When bromine substituting for selenium (BrSe) in a sheet of NiSe2 (x_Br = 5.56%) is calculated with LDA, the electron affinity is 5.28 eV. When a free-standing 2D crystal of HfS2 is calculated with PBEsol, the electron affinity is 5.20 eV. We ran r²SCAN on the MgMn2F6 (0001) surface (No. 148) (10.1-Å-thick slab) and found that its electron affinity is 3.09 eV. We ran vdW-DF on the Cu2O (311) surface (No. 224) (3.8-Å-thick slab) and found that its electron affinity is 4.29 eV. As measured, Cu2O (cuprite, Pn-3m) has an electron affinity of 3.3 eV (approximate). When the Cd3Hg2Te5 (100) surface (No. 44) (6.9-Å-thick slab) is calculated with HSE06, the electron affinity is 3.70 eV. We ran optB88-vdW on the Mg4VO5 (001) surface (No. 87) (8.5-Å-thick slab) (remark: not the ground state) and found that its electron affinity is 1.55 eV. We ran HISS on the GaAl4AsSb4 (11-20) surface (No. 160) (6.4-Å-thick slab) and found that its electron affinity is 4.73 eV. We ran r²SCAN on the (110) surface of rock-salt GaN (Fm-3m) (10.5 Å film) and found that its electron affinity is 4.80 eV. Experiment gives GaN (P63mc) an electron affinity of 4.1 eV (n-type). When a free-standing 2D crystal of PdSnSe4 is calculated with HISS, the electron affinity is 5.07 eV. We ran HSE06 on the (010) surface of CsAsH (C2/m) (14.1 Å film) and found that its electron affinity is 2.08 eV. We ran WC on the Pb5SSe2Te2 (010) surface (No. 71) (9.3-Å-thick slab) and found that its electron affinity is 3.81 eV. When the (100) surface of AgCuIn2S4 (I-42m) (14.1 Å film) is calculated with HSE06, the electron affinity is 5.40 eV. We ran WC on the In4GaAs5 (100) surface (No. 82) (9.5-Å-thick slab) and found that its electron affinity is 3.69 eV. When the scheelite SrWO4 (101) surface (9.8-Å-thick slab) is calculated with r2SCAN+SOC, the electron affinity is 0.94 eV. We ran WC on the Rb2KTcO4 (100) surface (No. 82) (9.5-Å-thick slab) and found that its electron affinity is 2.46 eV. When the Cu2ZnBr4 (101) surface (No. 121) (5.0-Å-thick slab) is calculated with HSE06, the electron affinity is 2.99 eV. We ran PBEsol on the (11-20) surface of In2GeSTe2 (P3m1) (4.1 Å film) and found that its electron affinity is 4.31 eV. When the (010) surface of PbSO3 (P21/m) (8.0 Å film) is calculated with revTPSS, the electron affinity is 3.25 eV. We ran PBEsol on a sheet of Sb2Te3 and found that its electron affinity is 4.30 eV. We ran rVV10 on a free-standing 2D crystal of VOF3 (No. 36) (1-layer) and found that its electron affinity is 6.96 eV. We ran HSE06 on the BiGaSe3 (010) surface (No. 11) (11.7-Å-thick slab) (remark: doubtful: the cells may differ in a second way, such as a distortion that only some of them made, so their differences needn't come from the stated change) and found that its electron affinity is 4.02 eV. When a free-standing 2D crystal of VSn2PtS8 (No. 8) (1-layer) is calculated with HSE06+D3(BJ) (remark: doubtful: this k-mesh is coarse for a metal), the electron affinity is 5.15 eV. When the RbLi2BiCl6 (11-20) surface (No. 148) (9.9-Å-thick slab) is calculated with LDA (remark: doubtful: the cell's symmetry or starting geometry may have kept it from a lower structure), the electron affinity is 4.00 eV. When a sheet of P (P-3m1) (3 layers) is calculated with LDA, the electron affinity is 5.11 eV.